Q: What does r2SCAN meta-GGA give for monoclinic Zn₂MgCdS₂Se₂ (space group P2, no. 3) (remark: doubtful: it includes the strain energy of another functional's geometry)?
A: The formation energy is -1.03 eV per atom.